Simulation summary

1. ordered Mg0.75Hg0.25O (P4/nmm): SevenNet-0 (machine-learned potential) volume per atom 11 A^3/atom